DFT results

According to r2SCAN, CsCl-type MnHg (space group Pm-3m) has a net magnetic moment μ of 0.00 μB per atom.

According to Ziman's formula (on r²SCAN's electron-phonon coupling, with PBEsol's spin-orbit correction), BaPtIn2 (space group Cmcm) has a temperature coefficient of the phonon-limited resistivity at 300 K (r2SCAN, with any spin-orbit correction) of 0.342 % per K.

At the r²SCAN+rVV10 level, RbLiZnS2 (space group I-4m2) shows a calculated minimum direct band gap of 3.16 eV.

At the r2SCAN level, ScTi2Cu4 (space group I4/mmm) shows a G of 57 GPa and an elastic modulus (E) of 149 GPa.

At the HSE06 level, Lu3AlO6 (space group R-3) shows a volume per atom of 12.4 A^3/atom.

According to HSE06, ordered Mg0.25Cd0.25Zn0.5Se (space group I-42m) has a calculated minimum direct band gap of 2.35 eV, a density of 4.78 g/cm³ and an energy relative to competing phases of 15 meV/atom.

At the r²SCAN+rVV10 level, CsLa3Te4 (space group P6_3/mmc) shows a density of 5.80 g/cm³, an energy relative to competing phases of 6 meV/atom, a cohesive energy of 4.73 eV/atom and a D(E_F) of 0.46 per eV per atom.

According to a photodiode's simulation (drift-diffusion, with HSE06's gap and AMSET on r²SCAN's bands), YAlO3 perovskite (remark: for evenly absorbed light, since the calculation absorbs none) has a photodiode cut-off frequency of 1.41 GHz and a saturation current density J_sat of 613.8 A/cm².

According to r2SCAN, Sc6Fe2Cd (space group Immm) has a G of 29 GPa and an elastic modulus (E) of 75 GPa.

At the r2SCAN level, Sr5Ga6O14 (space group P2_1/c) shows a net magnetic moment μ of 0.00 μB per atom.

At the r2SCAN level, AuInSe2 (space group I-42m) shows a volume per atom of 28.9 A^3/atom.

At the r2SCAN level, ScHfZr4Ge4 (space group P4/m) shows a density of 7.52 g/cm³, an energy relative to competing phases of 18 meV/atom, a cohesive energy of 5.73 eV/atom and a D(E_F) of 0.64 per eV per atom.

At the r2SCAN level, Sc11Os4 (space group Fm-3m) shows a bulk modulus B of 107 GPa.

At the r²SCAN+rVV10 level, a (1-10) slab of As2OS2 (space group P-1) shows a surface energy σ of 0.28 J/m^2.

At the HSE06 level, LaNdSe3 (space group Pnma) (remark: 4f levels left out) shows a calculated bandgap of 1.20 eV.

As measured, CdSnP2 (I-42d) has a density of 4.853 g/cm³ (chalcopyrite, X-ray). According to r2SCAN, chalcopyrite CdSnP2 (space group I-42d) has a density of 4.77 g/cm³, an energy relative to competing phases of -26 meV/atom and a cohesive energy of 2.95 eV/atom.

Experimentally, Nd2Ti2O7 (P21/m) has a density of 5850 kg/m³. At the r2SCAN level, Nd2Ti2O7 (space group Fd-3m) shows a density of 5.99 g/cm³ and an energy relative to competing phases of 45 meV/atom.

At the Boltzmann equation in r²SCAN+U, with Tc's mass set to 186.2 level, Ni34Tc3O40 (space group I4/mmm) (temperature: 300, mass of: Tc, mass: 186.2) shows a mean fractional linewidth ⟨Γ/ω⟩ at T = 300 K from the phonon BTE (r2SCAN+U, one element assigned a different mass) of 1.68 %, a proportion of heat-carrying phonon scattering caused by 4-phonon interactions at 300 K (Peierls-Boltzmann equation, r2SCAN with a Hubbard U correction, one element assigned a different mass) of 4.9 % and a Λ_50 at 300 K (phonon BTE, r2SCAN+U, mass of one element changed) of 282.4 nm.

According to r²SCAN+rVV10, ordered MgTe0.5Se0.5 (space group R3m) has a r2SCAN-BTE κ_l ∥ a at 300 K of 13.02 W m-1 K-1, a κ_ph(300 K) parallel to b from the Peierls–Boltzmann equation at the r²SCAN level of 13.02 W m-1 K-1, a κ_L along c at 300 K (r2SCAN-BTE) of 10.32 W m-1 K-1, a r2SCAN BTE mean free path Λ_50 at 50% thermal conductivity accumulation at 300 K of 81.5 nm, a mean κ_lat at 300 K with no phonon–isotope scattering (r2SCAN phonon BTE) of 12.83 W m-1 K-1 and a four-phonon contribution to the total scattering rate of heat-carrying phonons at 300 K (BTE, r2SCAN) of 16.3 %.

At the HSE06 level, Bi3Al5O12 (space group Ia-3d) shows a calculated minimum direct band gap of 4.59 eV.

At the G0W0 with the Bethe-Salpeter equation (from r²SCAN) level, Y3GaO6 (space group Cmc2_1) shows a lowest direct exciton energy (G0W0+BSE) of 5.84 eV and a calculated exciton binding energy E_b accounted for in the optical band gap of 0.38 eV.

At the r²SCAN+rVV10 level, SbAs2S4 (space group P1) shows a G of 8 GPa and an elastic modulus (E) of 20 GPa.

According to r2SCAN, HfAs2 (space group Pnma) has a formation energy per atom of -0.84 eV/atom.

At the r²SCAN+U level, Na2Ni3O5 (space group C2/m) (remark: the magnetic order is undecided) shows a largest local moment of 1.42 Bohr magnetons, a saturation magnetisation μ_0M_s of 0.24 T, an absolute spin polarisation at the Fermi level of 100 % and an energy change from FM to the most stable non-FM ordering of -30 meV per magnetic atom.

At the r²SCAN+rVV10 level, FeSi-type ZrSb shows a density of 7.83 g/cm³, an energy relative to competing phases of -43 meV/atom, a cohesive energy of 5.22 eV/atom and a D(E_F) of 0.43 per eV per atom.

At the HSE06 level, K3Cd2SbO6 (space group C2/m) shows a BTE-calculated κ_latt in the direction of easiest heat flow at 300 K (DFT-HSE06) of 3.93 W m-1 K-1.

According to derived from AMSET without the carriers' screening of phonons (r²SCAN's bands fitted to HSE06's, with spin-orbit coupling), and from the phonons' Boltzmann equation (r²SCAN+rVV10), CdBe2Se3 (space group Cmc21) (temperature: 600, bands: hse06, carriers: holes, doping: 19) has a p-type zT_max at 600 K with κ_lat extrapolated from 300 K of 0.092.

According to r²SCAN+rVV10, La3SiSb (space group Pnma) has a volume per atom of 32.4 A^3/atom.

At the r2SCAN level, Th2C2As (space group C2/c) shows a net magnetic moment μ of 0.00 μB per atom.

According to r²SCAN+rVV10, Ba2ThSe4 (space group Pbam) has a density of 5.76 g/cm³, an energy relative to competing phases of 19 meV/atom and a cohesive energy of 5.35 eV/atom.

At the HSE06 level, As2TeSe2 (space group R-3m) shows a calculated minimum direct band gap of 0.59 eV.

According to Meep, on r²SCAN, Ba3SrRe2O9 (space group P-3m1) has a WGP extinction ratio at 193 nm of 8.6 dB and a wire grid polarizer transmission (193 nm) of 58 %.